First-principles data

At the DFT (LDA) level, Se substituting for Ag in Ag2ZnSnS4 [I-42m] (1 in 10) shows a calculated E_LUMO − E_HOMO of 0.000 eV.